At the CHGNet 0.3.0 (machine-learned potential) level, the (010) surface plane of monoclinic Mg3ZnCd2Te6 [Cm] (6.8 Å film) shows a surface energy of 0.2 J/m².